| formula | space group | functional | ΔE_hull [meV/atom] | cohesive energy Ec [eV/atom] | density ρ [g/cc] | SOC-corrected formation energy [eV/atom] |
|---|---|---|---|---|---|---|
| TiHTeI | R3m | r²SCAN+rVV10 | 34 | 3.47 | 6.06 | -0.659 |